First-principles data

DD-PBE0 on HSE06 geometries run on ferroelectric orthorhombic HfO2, Y_Hf-Ta_Hf associate, defect charge +1, electron spin 1/2, point symmetry ~C1 (remark: the electron may be partly the host's own) finished: integrated spin density summed over all Hf sites = -0.04 electrons, integrated spin density summed over all O sites = 1.04 electrons, integrated spin density summed over all Ta sites = 0.00 electrons, integrated spin density summed over all Y sites = 0.00 electrons
hybrid DFT (HSE06) run on HfZrO4 [Pc], Si on Hf's site next to Sr on Hf's site, polar orthorhombic phase, Hf and Zr in alternate (001) planes, charge -1, spin 1/2, about C1 symmetry (remark: this charge is never the stable one) finished: integrated spin density summed over all Hf sites = -0.01 electrons, integrated spin density summed over all O sites = 1.02 electrons, integrated spin density summed over all Si sites = 0.00 electrons, integrated spin density summed over all Sr sites = 0.01 electrons, integrated spin density summed over all Zr sites = -0.01 electrons
PBEsol on HSE06 geometries run on quartz (SiO2) [No. 154], Zr_Si-Hf_Si associate, defect charge +1, electron spin 1/2, point symmetry ~C1 finished: integrated spin density summed over all Hf sites = 0.00 electrons, integrated spin density summed over all O sites = 1.02 electrons, integrated spin density summed over all Si sites = 0.00 electrons, integrated spin density summed over all Zr sites = -0.02 electrons
PBEsol on HSE06 geometries run on zircon-type HfSiO4, Si_Hf-N_O associate, defect charge -2, electron spin 1/2, point symmetry ~C1 finished: integrated spin density summed over all Hf sites = 0.02 electrons, integrated spin density summed over all N sites = 0.07 electrons, integrated spin density summed over all O sites = 0.30 electrons, integrated spin density summed over all Si sites = 0.61 electrons
r²SCAN on HSE06 geometries run on β-Si3N4, O_i-Hf_Si associate, defect charge -1, electron spin 1/2, point symmetry ~C1 (remark: this charge is never the stable one) finished: integrated spin density summed over all Hf sites = -0.01 electrons, integrated spin density summed over all N sites = 0.55 electrons, integrated spin density summed over all O sites = 0.47 electrons, integrated spin density summed over all Si sites = 0.00 electrons